Calculations on Bi replacing Ta in trigonal NTaV in P3m1 (substituted fraction x = 1/9) with PET-OMat-S (machine-learned potential) yield a substitution energy of 4.17 eV.

With ωB97X, we obtain for the neutral F interstitial in hexagonal AlFeGd3S7 in P63 (calculated in a cell of 24 atoms) (remark: doubtful: the run may have ended in a false, metastable or unconverged electronic or spin state) a theoretical widest gap near the Fermi level of 6.109 eV, a theoretical gap between filled and empty levels of 6.109 eV and a net spin moment of the cell of 43 μB.

With PET-OMAD-S (machine-learned potential), we obtain for a neutral Te interstitial in hexagonal AlTe2Y6 in P-62m (27-atom host supercell, chemical potentials taken from the elemental phases) a formation energy of -0.14 eV.

Calculations on Sb substituting for Te (site 3 of 3) in Hf4S4SeTe3 in P1 (1 in 6) with optB88-vdW (remark: doubtful: the average over energy may be far from the value at the Fermi level itself, and can even change the other way) yield a density of states within about 0.4 eV of the Fermi level of 0.198 states/eV per atom.

Calculations on orthorhombic Co2Ni4Pt in Imm2 with PBEsol yield a bulk modulus of 238 GPa.

With rMS-RPBEl, we obtain for orthorhombic HfN2Zr(100) surface in Pmmn (slab thickness = 14.1 Å) a density of states within about 0.2 eV of the Fermi level of 0.394 states/eV per atom.

With LDA, we obtain for P substituting for Te (next to 1 Cd and 3 Hg) in Cd3HgS2Te2 in R3m (1 in 8) (remark: doubtful: the moment doesn't fit the electron count, so bands are partly filled on this k-mesh) a net spin moment of the cell of 0.568 μB and a largest spin moment on one atom of 0.086 μB.

Calculations on orthorhombic CrTi5(100) surface in Cmmm (slab thickness = 6.7 Å) with r2SCAN yield a density of states within about 0.2 eV of the Fermi level of 1.692 states/eV per atom.

Calculations on a neutral Mg interstitial in MgLa5Sc2 in I4mm (32-atom cell) with BEEF-vdW yield a density of states within about 0.4 eV of the Fermi level of 1.409 states/eV per atom.

With PBEsol, we obtain for hexagonal Cu2GaZr(10-10) surface in P63/mmc (slab thickness = 3.6 Å) a surface energy of 2.25 J/m2.

With PBEsol, we obtain for B replacing C in tetragonal C4CoHgN4Se4 in I-4 (12.5% B-doped) a theoretical gap between filled and empty levels of 0.000 eV.

Calculations on monoclinic As3GeInZn(010) surface in Cm (slab thickness = 8.2 Å) with PBEsol yield a theoretical smallest direct gap of 0.417 eV.

Calculations on tetragonal AlIr2SbTa2 in I-42d with r2SCAN+D3(BJ)-ATM yield a hole mass (harmonic mean over directions) of 0.536 m_e.

Calculations on Ga replacing Al (site 4 of 6) in triclinic Al12Co7 in P-1 (substituted fraction x = 1/24) with r2SCAN yield a substitution energy of 0.32 eV.

Calculations on a thin (0001)-oriented layer of AuPt2Sn4 (approximately 9 Å thick, indexed in the ordered unit cell, with Ge on the outermost Sn sites) with r2SCAN yield a work function of 4.56 eV.

Calculations on orthorhombic Ga6HfO2Zr9 in Amm2 (pair in the close arrangement) with optPBE-vdW (remark: doubtful: it includes the strain energy of another functional's geometry) yield an interaction energy of the pair (negative for attraction) of 0.003 eV.

With B3LYP, we obtain for Pb replacing Ga in tetragonal Al4GaN5 in I4/m (substituted fraction x = 1/4) (remark: doubtful: the moment doesn't fit the electron count, so bands are partly filled on this k-mesh) a theoretical widest gap near the Fermi level of 2.244 eV, a theoretical gap between filled and empty levels of 0.000 eV, a net spin moment of the cell of 0.500 μB and a largest spin moment on one atom of 0.162 μB.

With PBEsol, we obtain for monoclinic SSe3SiSn2 in Cm a formation energy of -0.40 eV/atom.

Calculations on the (100) surface of CoCrAs2 in Pmn21 (6.9 Å film) with r2SCAN+rVV10 yield a density of states within about 0.4 eV of the Fermi level of 0.488 states/eV per atom, a spin polarisation near the Fermi level of 15.36 % and a largest spin moment on one atom of 3.174 μB.

With HSE06, we obtain for monoclinic Ga3NPSb in Cm a theoretical band gap of 0.00 eV.

With HISS, we obtain for a thin (100)-oriented layer of AuCuRb2Te2 (approximately 8 Å thick, indexed in the ordered unit cell, with K on the outermost Rb sites) a theoretical band gap of 2.40 eV.

Calculations on neutral Ca on the Pd site in cubic Ca2PdRh in Fm-3m (32-atom host supercell, chemical potentials taken from the elemental phases) with PBEsol yield a formation energy of 1.30 eV.

With PBEsol, we obtain for neutral Au on the Pd site (site 2 of 2) in monoclinic AuPd3Te8 in C2/m (36-atom host supercell, chemical potentials taken from the elemental phases) (remark: doubtful: the cell, or its vacuum, may be too small for this result) a formation energy of 0.84 eV.

Calculations on PtCu3 in Pm-3m with PBEsol yield a volume of 12.3 Å³/atom.